Q: What does DFT (r2SCAN) give for Te substituting for Cu (site 1 of 2) in Cu3PS4 (Pmn21) (1 in 12)?
A: The unit-cell edge length a is 7.362 angstrom, the b-axis lattice constant is 6.315 angstrom, the c-axis length is 6.167 angstrom, the average distance from the impurity site to the 4 nearest atoms is 2.901 angstrom and the volume change per atom is 4.683 %.